r2SCAN meta-GGA run on InGaZnO4 in the amorphous state, Zn atom (bonded to 4 O and 1 H; to 4 O without the defect; 1.74 Å from the defect) at interstitial H (charge -1; as H on metal; nearest metals Zn at 1.6 Å, Zn at 1.7 Å, Zn at 3.0 Å, Ga at 3.1 Å and Zn at 3.2 Å) (remark: not checked against measurements; a learned potential made the glass; usually not the lowest form at this charge; without the cell's charged background, about 0.2 eV higher per unit of positive charge; with the core hole its sign may differ) finished: initial-state Zn 1s binding-energy shift (relative to its element's mean in the defect-free film) = 0.14 eV, initial-state Zn 1s binding-energy shift (relative to the same atom without the defect) = 0.08 eV